Calculated properties

Compound & Symmetry & Case & Method & Remark & Result \\
\hline
reaction [Sn(CH3N5)(OH)(H2O)2]⁺(aq) ⇌ [Sn(CH2N5)(OH)(H2O)2](aq) + H⁺(aq) & - & ligand, in any protonation state: 5-aminotetrazolate & ωB97M-V/SMD//B3LYP-D4 with 12 explicit outer waters & this method missed its lab check; the method's mean absolute error on like measurements is 1.6 log units & pK_a at 25 °C 2.1; standard free energy of reaction (ΔG°_r, 25 °C) 12.1 kJ mol⁻¹ \\
SiCl4 adsorbed on Co/Si-terminated CoSi(100) precovered with 1.9 (Cp) per nm² & - & 1.56 nm² cell & rev-vdW-DF2 & this method missed its lab check on clean surfaces; the clean surface's cell may differ in width & change in adsorption energy relative to the clean surface (positive = weaker binding) -0.06 eV \\
a-SiO2 (4.1 OH/nm²) & - & band of the bend of OH bonded to Si (mixed with the Si-O stretch of OH bonded to Si; motion of the slab's own bonds; one mode per cell) at the reacting site after the step O-H* + O-Ru(EtCp)* → (O)2Ru* + EtCpH (earlier: Ru(EtCp)(dmpd) binds at O-H and loses dmpd as Hdmpd; dmpd = 2,4-dimethylpentadienyl), 1.5 nm² supercell & r2SCAN+rVV10 & not checked against measurements; one small patch, and a learned potential made the glass; the product may have lower forms & infrared intensity per cell for polarization perpendicular to the surface 63 km/mol \\
H interstitial in amorphous In-Al-Zn-O (In:Al:Zn = 3:1:2) & - & mean of O bonded to 1 In and 2 Zn & r²SCAN & a learned potential made the glass; not checked against measurements & ΔE relative to the O-site average, q = +1 -0.44 eV \\
a single Sn adatom on monolayer h-BN & - & - & transition-state theory on PBEsol with r2SCAN+rVV10's prefactor & the same calculation in r2SCAN+rVV10 missed its lab check on barriers & single-path hopping rate in the most favorable direction at 25 °C 1e+08 s⁻¹; single-path hopping rate in the most favorable direction at 100 °C 8e+08 s⁻¹; single-path hopping rate in the most favorable direction at 250 °C 8.4e+09 s⁻¹; single-path hopping rate in the most favorable direction at 400 °C 3.1e+10 s⁻¹ \\
isolated Mn adatom at the B-type step (triangular microfacet) on Pt(111) & - & - & PBEsol & the same calculation in r2SCAN+rVV10 missed its lab check on metal adatoms & adatom adsorption energy at the lower step edge, referenced to the isolated atom (negative if bound) -5.061 eV \\
wurtzite AlN & P63mc & Si on Al's site next to a vacancy of N, net spin 0 μB at charge 0 and 1 μB at charge -1 & r2SCAN + one-dimensional multiphonon theory with HSE06 coupling & other routes probably dominate; such values missed their lab check badly, and real capture can be far faster & direct multiphonon electron capture cross-section at 300 K, charge state 0 3.6e-17 cm² \\
water attack on the Si-O linkage in the SiF3-OSi(OH)3 cluster (a model of SiO2), assisted by acetic acid, in aqueous solution & - & 3 additional explicit water molecules, 1 M etchant, associative mechanism & PBE0-D3(BJ)/SMD//B3LYP-D4 & this method missed its lab check; a lower path may exist & free energy of activation ΔG_act (25 °C, max. rise from reactants or any prior minimum) 37.3 kJ mol⁻¹; base-10 logarithm of the per-bond Eyring rate in s⁻¹ at 25 °C and an etchant concentration of 1 mol L⁻¹ 6.3 \\
clean (0001) surface of β-Si3N4 & - & surface N atom (bonded to 2 Si, and to C of the adsorbate; 0.3 Å below the adsorbate-free surface's top heavy atom) beside intact adsorbed RuCp2, at a coverage of 0.67/nm² & r2SCAN+rVV10 & the surface is metastable, as it has a lower form; partly dissociated, with a bond stretched by over 18% & min. N-Si bond distance 1.72 Å; largest bond length d(N–Si) 1.73 Å; length of the N-C bond to the adsorbed species 1.47 Å \\
polar orthorhombic (Pca21) ZrO2 with La on 6.25% of the cation sites and compensating vacancies on 1.56% of the O sites & - & clamped to the polar phase's (111) plane at -2% biaxial strain, in its own lowest orientation, one quasi-random Zr30La2O63 cell & HSE06 on r2SCAN+rVV10 geometries & not checked against measurements & calculated E_g (counting any defect levels) 5.1 eV \\
interstitial H in amorphous In-Zn oxide (In:Zn = 1:2) & - & - & DD-PBE0 & a learned potential made the glass; the activation energy is too high, to judge by measurements & σ_Em,LR over samples, from the deepest site, q = +1 0.15 eV \\
C-type Y2O3 & - & substitutional aluminum on the yttrium site, charge +1, spin 1/2, on the Y site with 6 O at a mean 2.28 Å, about C1 symmetry, nucleus: O with 1 Al at 1.87 Å and 3 Y at 2.39 to 2.57 Å, 2.77 Å from the atom with the most spin & DD-PBE0 on HSE06 geometries & - & Fermi contact hyperfine coupling a_iso of ¹⁷O -9.91 MHz; A_dip(¹⁷O) (A∥ = A_iso + 2A_dip) -13.4 MHz; electric quadrupole interaction constant eQV_zz/h of O-17 -2.43 MHz; net spin within the atom's Voronoi cell 0.077 electrons \\
amorphous Si:H at 10 at.% H concentration (cell composition H12Si108) & - & reaction Si-H + NH3 → Si-NH2 + H2 of one molecule with one Si-H bond, one 1.51 Å bond picked to give a low product, attacked Si with 1 H + 3 Si and leaving H with 1 Si & r2SCAN+rVV10 & this method missed its lab check on reaction energies; a learned potential made the glass; some cells of the glass have a lower form & E_products − E_reactants (free molecule and empty glass as reactants, byproduct removed to the gas phase) -0.52 eV \\
clean Ge(100)-p(2×2) with buckled dimers & - & F atom (bonded to Ge of the surface; one of 2 alike) of the adsorbed product of the step WF5* → WF4* + F* (earlier: WF6 dissociates at its bond to F), at a coverage of 0.78/nm² & r2SCAN ΔSCF on r2SCAN+rVV10 geometries & not checked against measurements; the product may have lower forms; less sure, as electrons probably drifted into a level that the hole pulls down & F 1s XPS chemical shift referenced to the F atom bonded to W in the free WF6 molecule -4.87 eV; F 1s core-level shift minus its initial-state part, relative to F bonded to W in gas-phase WF6 -2.04 eV \\
bare Rh(111) & - & band of the antisymmetric C-H stretch of CH3 bonded to Al and Rh (2 modes per cell) at the reacting site before the step Cl* + AlMe2* → AlMe2Cl (earlier: AlMe2Cl monomer dissociates at its bond to Cl), 1.0 nm² cell & rev-vdW-DF2 & - & mean bond length ⟨r⟩ of the stretching bonds 1.106 Å \\
amorphous In-Ga-Zn-O (In:Ga:Zn = 1:1:2) & - & O atom (bonded to 3 In and 1 Zn; 2.57 Å from the defect) at an O vacancy (charge 0; the missing O was bonded to 1 In, 1 Ga and 2 Zn; nearest metals Ga at 1.6 Å, In at 1.6 Å, Zn at 2.7 Å, Zn at 2.9 Å and Ga at 3.1 Å) & LAK on r2SCAN geometries & such values missed their lab check; a learned potential made the glass & C_Q (e²qQ/h) of ¹⁷O -1.91 MHz \\
amorphous In-Ga-Zn-O (In:Ga:Zn = 1:3:6) & - & O atom (bonded to 2 In, 1 Ga and 1 Zn; 2.96 Å from the defect) at an O vacancy holding one H (charge +1; as H on metal; the missing O was bonded to 3 In and 1 Zn; nearest metals In at 2.2 Å, In at 2.5 Å, Zn at 2.5 Å, In at 2.5 Å and In at 3.0 Å) & r²SCAN & such values missed their lab check; a learned potential made the glass & C_Q (e²qQ/h) of ¹⁷O 1.95 MHz; η_Q 0.20 \\
amorphous In-Ga mixed oxide with a molar In-to-Ga ratio of 1:2 & - & O atom (bonded to 2 In and 1 Ga at 1.84 to 2.09 Å), pristine, quenched model 8 & LAK on r2SCAN geometries & such values missed their lab check; a learned potential made the glass & C_Q (e²qQ/h) of ¹⁷O -4.47 MHz \\
MgZn7Se8 & F-43m & Zr on Zn's site, an ordered alloy, on the 4b site with 4 Se neighbours at a mean 2.47 Å & r²SCAN & the spin is unsure & unpaired electron number in the q = +2 state 0.0; unpaired electron number in the q = +1 state 1; unpaired electron number in the q = 0 state 2; μ_Zr in the PAW sphere at defect charge state q = +1 0.67 Bohr magnetons; μ_Zr in the PAW sphere at defect charge state q = 0 1.19 Bohr magnetons \\
scission by aqueous OH⁻ of the Sn–N bond in a Sn(OH)3-NHSn(OH)3 cluster modeling the oxidized surface of tin nitride & - & 3 additional explicit water molecules, 1 M etchant, hydrolysis & PBE0-D3(BJ)/SMD//B3LYP-D4 & this method missed its lab check; the metal has fewer neighbors than in many solids, so may react far more easily than its film; the metal may hold too few waters; ωB97M-V's barriers on metals are below measured ones; forms with a further bridge, which can be much lower, were left out & free energy of activation ΔG_act (25 °C, max. rise from reactants or any prior minimum) 61.2 kJ mol⁻¹; base-10 logarithm of the per-bond Eyring rate in s⁻¹ at 25 °C and an etchant concentration of 1 mol L⁻¹ 2.1 \\
an N vacancy with added H near the interface of Al2O3 on GaN(0001) & - & 4.1 Å into the GaN from interface 1, the Ga face, (0001), of GaN against Al2O3 & r²SCAN & one site in one model; the passivant doesn't stay bonded at the defect; not checked against measurements & H passivation (binding) energy vs. interstitial H at 5.1 Å depth in GaN, E_F − E_VBM = 0 in GaN, positive if bound 0.76 eV; energy gained by moving H from an interstitial site 5.1 Å into GaN to the bound site, E_F at the gap centre of GaN 0.76 eV \\
amorphous Ga-Zn mixed oxide with a molar Ga-to-Zn ratio of 5:1 & - & metal with a share of the trapped electrons at an O vacancy (charge 0) & HSE06 on r2SCAN geometries & such values missed their lab check; a learned potential made the glass; some sites include a lasting rearrangement of the glass & arithmetic mean of the unsigned ⁷¹Ga quadrupole couplings C_Q (eQV_zz/h) at 60 such gallium sites 23.5 MHz; ⁷¹Ga nuclear quadrupole coupling constant C_Q (smallest absolute value, 60 sites with Ga in that position) 10.8 MHz; highest gallium-71 quadrupolar coupling magnitude C_Q across 60 sites where the atom is gallium 38.4 MHz; standard deviation (1σ) of the magnitude of the ⁷¹Ga quadrupolar coupling constant C_Q over 60 sites where that atom is Ga 6.3 MHz; average magnitude of ⁷¹Ga C_Q in GaO_3 environments (50 sites) 24.1 MHz; average magnitude of ⁷¹Ga C_Q in GaO_4 environments (10 sites) 20.3 MHz \\
HfZrO4 & Pc & Al on Hf's site next to La on Zr's site, polar orthorhombic phase, Hf and Zr in alternate (001) planes, charge -2 & r²SCAN & such values missed their lab check & initial-state O 1s core-level binding energy shift relative to the pristine crystal, averaged over 2 atoms at 3.1 Å from the defect center (higher value of 2 inequivalent site types at that distance) -0.38 eV; initial-state ΔBE(O 1s) vs. defect-free crystal (single atom at r = 3.2 Å from defect center) -0.52 eV; initial-state ΔBE(O 1s) vs. defect-free crystal (single atom at r = 3.4 Å from defect center) -0.37 eV; initial-state ΔBE(O 1s) vs. defect-free crystal (single atom at r = 3.6 Å from defect center) -0.23 eV; initial-state ΔBE(O 1s) vs. defect-free crystal (single atom at r = 4.0 Å from defect center) -0.40 eV; initial-state ΔBE(O 1s) vs. defect-free crystal (single atom at r = 4.2 Å from defect center) -0.57 eV \\
Hf0.5Zr0.5O2 with the monoclinic P21/c structure, K acceptors on 6.25% of the cation sublattice, O-site vacancies (4.69%) providing charge compensation & - & stress-free, Hf15Zr15K2O61 SQS supercell, one configuration & r2SCAN+rVV10 & not checked against measurements; a more distorted form of the stress-free polar phase is lower & relative energy (polar Pca2_1 phase = 0) -26.2 meV per formula unit \\
baddeleyite-type HfO2 & - & substitutional sulfur on the oxygen site neighboring substitutional lutetium on the hafnium site, charge 0, spin 1/2, on the O site with 3 Hf at a mean 2.08 Å, about C1 symmetry, nucleus: O with 3 Hf at 2.08 to 2.15 Å, 2.57 Å from the atom with the most spin & PBEsol on HSE06 geometries & this charge is never the stable one & Fermi contact hyperfine coupling a_iso of ¹⁷O -5.55 MHz; A_dip(¹⁷O) (A∥ = A_iso + 2A_dip) -5.98 MHz; electric quadrupole interaction constant eQV_zz/h of O-17 -1.13 MHz; net spin within the atom's Voronoi cell 0.038 electrons \\
amorphous Ga-Zn mixed oxide with a molar Ga-to-Zn ratio of 2:1 & - & O atom (of a hydroxyl; neighbours Ga at 1.93 Å (which has 4 O), Ga at 2.15 Å (6 O); H at 0.966 Å; 0.97 Å from the defect) at interstitial H (charge -1; as a hydroxyl; nearest metals Ga at 2.5 Å, Ga at 2.7 Å, Ga at 3.1 Å, Ga at 3.3 Å and Ga at 3.3 Å) & LAK ΔSCF on r2SCAN geometries & a learned potential made the glass; metals trap two of the electrons; includes a lasting rearrangement of the glass; without the cell's charged background, about 0.2 eV higher per unit of positive charge & XPS chemical shift ΔE_b of the O 1s level relative to its mean in the defect-free film 1.04 eV \\
gas-phase dissociative electron attachment e⁻ + HfH(NMe2)2 → Hf(NMe2)2 + H⁻ & - & - & PBE0-D3(BJ)//ωB97X-D3(BJ) & not checked against measurements & thermochemical reaction threshold ΔE(0 K) 2.46 eV \\
gaseous SiF4(PMe3) & - & name: tetrafluoro(trimethylphosphine)silicon & binary-encounter-Bethe (BEB) theory on Hartree-Fock orbitals with an ωB97M-V threshold & this method missed its lab check & maximum total ionisation cross section by electron impact 16.4 Å² \\
elementary step SiI3* → SiI2* + I* over the silicon-terminated (021) facet of C49-phase TiSi2 (axis convention a < c < b) & - & - & rev-vdW-DF2 & not checked against measurements; the surface itself rearranges; an adsorbate has partly split & ΔE_rxn (species adsorbed separately) -0.56 eV \\
wurtzite ZnO & P63mc & iron interstitial defect, defect charge +2, spin magnetic moment 4 μ_B & r²SCAN & - & nearest-neighbor Fe–O distance 1.87 Å; bond-stretching force constant k between Fe and its nearest O neighbor 12.9 eV/Å²; Fe–O distance (2nd to 3rd nearest O atoms) 2.22 Å; Fe–O stretching force constant for the 2nd to 3rd nearest O atoms 1.2 eV/Å²; d(Fe–O) for the 4th–5th nearest O atoms 2.23 Å; k_stretch(Fe–O) for the 4th–5th nearest O 1.6 eV/Å² \\
amorphous SiBCN with 8% H (modelled as Si28B24N54C8H10) & - & reaction B-C + CH3OH → B-OCH3 + H-C of one molecule with one B-C bond, at one 1.6 Å bond picked as typical, with the attacked B bonded to 2 N and 1 C, and the leaving C to 2 B and 2 Si at angles of 92°, 118° and 121° to the bond, at the transition state & r2SCAN+rVV10 & the glass is a bond-switching model & Bader charge on B at the site of attack 2.23 e; Bader charge on the leaving C atom -2.43 e; q_Bader(O of the molecule) -1.33 e; Bader charge on the transferred H atom 0.45 e \\
reaction Al(C2H5)2(Cp)* → Al(C2H5)(Cp)* + C2H5* on Al/Cu-terminated θ-CuAl2(101) & - & - & r2SCAN+rVV10//rev-vdW-DF2 & this method puts whole depositions too far uphill & ΔE_rxn (species adsorbed separately) -0.33 eV \\